When CuO [No. 131] (ε_biax = -1.5% in the (001) plane) is calculated with LDA, the density of states within about 0.2 eV of the Fermi energy is 0.556 states/eV per atom, the average Fermi velocity is 3.042 10⁵ m/s, the energy difference ΔE with respect to the unstrained lattice is 3.298 meV atom⁻¹ and the average in-plane stress (tensile positive) is -3.128 GPa.
When TaBiCa2O6 [No. 123] (keeping the Sr2BiTaO6 lattice) is calculated with BLYP, the density of states within about 0.2 eV of the Fermi energy is 0.078 states/eV per atom.
We ran PBEsol on NiCu7 [No. 225] and found that its density of states within about 0.2 eV of the Fermi energy is 0.321 states/eV per atom, its polycrystalline shear modulus in the Voigt-Reuss-Hill approximation is 64.23 GPa, its Hill-averaged Young's modulus is 171.5 GPa, its elastic stiffness constant C11 is 216.9 GPa, its elastic stiffness constant C12 is 151.5 GPa and its elastic stiffness constant C44 is 100.7 GPa.
We ran LDA on hcp Zn [P63/mmc] (+2.25% biaxial strain in the (11-20) plane) and found that its density of states within about 0.2 eV of the Fermi energy is 0.195 states/eV per atom, its average Fermi velocity is 13.81 10⁵ m/s and its average in-plane stress (tensile positive) is 4.315 GPa.